According to a collision-limit estimate on CCSD(T)//PBE0-D3(BJ), the gas-phase reaction ReF5 → ReF4 + F (remark: not checked against measurements) has a log10 k_∞ (s⁻¹), upper bound, 200 °C of -24.9, a log10 k_∞ (s⁻¹), upper bound, 300 °C of -17.6 and a log10 k_∞ (s⁻¹), upper bound, 400 °C of -12.5.
At the rev-vdW-DF2//r²SCAN+rVV10 level, the reaction SiMe2Cl2 → SiC2H6* + Cl* + Cl* (in which further bonds part too; SiMe2Cl2 = dichlorodimethylsilane) on bare (0001) face of ruthenium (slab cell with a surface area of 1.01 nm²) (remark: not checked against measurements; other bonds change too) shows an energy of the adsorbed products relative to the separated reactants, with surface annealing of -2.94 eV.
At the r²SCAN+rVV10 level, an Al monomer at a close-packed step on Cu(100) shows a nearest-neighbor Cu distance at the step foot of 2.44 angstrom, a q_B at the foot of the step of 1.08 e and a magnitude of the Hirshfeld spin moment at the step's foot of 0.00 μB.
At the r²SCAN level, interstitial O near the interface of amorphous Al2O3 on amorphous InGaZnO4 (0.5 Å into the amorphous InGaZnO4 from interface 1, bonded to 1 O at charge +2, bonded to 2 Ga + 1 Zn at charge -2) (remark: one site in one model; the same calculation in HSE06 missed its lab check) shows a spacing of the (q/q−1) and (q+1/q) charge transition levels, U_eff = ε(q/q−1) − ε(q+1/q), at q = +1 of 0.24 eV.